Calculated properties

Within r2SCAN meta-GGA, W4Mn3Cr5Ge2Si2 (Fmm2) is found to have an average distance from Cr to its 14 nearest neighbors of 2.762 Å. Within HSE06 hybrid DFT, Mo-site Cr in D019 MoIr3 (1 in 6) is found to have a mean density of states in a window of roughly ±0.4 eV centred on EF of 0.503 states/eV per atom. Within HISS, a (100) slab of NiSeO3 (Pnma, no. 62) (8.8 Å film) (remark: not the ground state) is found to have an E_vac − E_VBM of 8.25 eV. PdSiGe2P2 (P1, no. 1) was studied in r2SCAN meta-GGA, where its crystal density equals 5.203 g/cc, its average nearest-neighbor distance equals 2.337 Å, its unit-cell parameter a equals 4.963 Å, its b equals 5.652 Å, its cell parameter along the c axis equals 8.225 Å and its average distance from Si to its 4 nearest neighbors equals 2.379 Å.